DFT results

MgZn5Se4Te2 [P31m] by HSE06 → calculated bandgap energy 2.3 eV
Pb2IrRhN2 [Pmmm] by r²SCAN+SOC → mean atomic volume 19 Å³ per atom